Calculations on an isolated slab with 6 metal-atom layers built from bulk ferroelectric Pca21 ZrO₂ in the (001) orientation (polar axis [001], 1×2 slab with 2 OH⁻ added to the positively poled face and 2 H⁺ to the negatively poled face, 1 Zr replaced by Sr and 1 O removed per 53 Å² cell, Sr in the outermost cation layer of the positively poled face) with r²SCAN on r²SCAN+rVV10 geometries (remark: the same calculation in r2SCAN+rVV10 missed its lab check) yield a segregation energy from the film's middle (negative if favorable) of -1.284 eV per Sr.